First-principles data

Within PBE0@PBE, InAl5P2As4 (No. 25) is found to have a theoretical smallest direct gap of 2.656 eV.
Within GGA-PBE, GeSi3 (No. 166) is found to have a theoretical smallest direct gap of 1.048 eV.
Within r²SCAN0, Hf2ZrTiO8 (No. 6) is found to have a theoretical smallest direct gap of 5.731 eV.
Within PBE0, AlGaN2 (No. 156) is found to have a theoretical smallest direct gap of 4.715 eV.